Simulation summary

Crystal; Symmetry; System; Functional; Remark; net magnetic moment of the simulation cell (spin only) [μ_B]; Largest local magnetic moment (spin contribution) [μ_B]
monoclinic barium metatitanate; Pm, #6; neutral point defect v_{Ti}, 30-atom supercell; GGA-PBEsol; -; 4; 0.370
Sn2GeSiO8; P2/m; neutral Sn vacancy, 48-atom cell; PBE+D3(BJ); doubtful: the moment doesn't fit the electron count, so bands are partly filled on this k-mesh; 3.888; 0.487
GaAl2Sb2As; P3m1; neutral Ga interstitial, 24-atom cell; LDA; doubtful; 0.000; 0.000
trigonal CdSiMoO₆; P312, #149; neutral point defect Moᵢ, 27-atom supercell; r²SCAN; doubtful; 0.469; 1.921
W3MoS4Se4; Pmm2; neutral W vacancy (site 1 of 3), 24-atom cell; PBE+D3(BJ); doubtful: the moment doesn't fit the electron count, so bands are partly filled on this k-mesh; 0.720; 0.118
Tl3VS4; I-43m; I substituting for S, 1 in 16; GGA-PBEsol; -; 1; 0.660
rhombohedral WMoS₄; R3m, #160; neutral point defect S_{W}, 24-atom supercell; LDA; doubtful; 0.345; 0.049
spinel Sn3N4; Fd-3m; neutral Sn vacancy (6-fold site), 28-atom cell; vdW-DF-C09; -; 4; 0.531
rhombohedral diantimony tritelluride; R3̄m, #166; neutral point defect Te_{Sb}, -1% biaxial strain in the (0001) plane, 35-atom supercell; HSE; -; 3; 0.386
orthorhombic MgCdZnO₃; Imm2, #44; neutral point defect v_{Cd}, 30-atom supercell; GGA-PBEsol; -; 2; 0.271
wurtzite-stannite AZTS; -; point defect As_{S} (site 1 of 3), 1 in every 16 substituted; GGA-PBEsol; -; 0.925; 0.154
double perovskite barium magnesium tungstate; Fm3̄m, #225; neutral point defect Hᵢ, 30-atom supercell; GGA-PBE; doubtful; 0.254; 0.067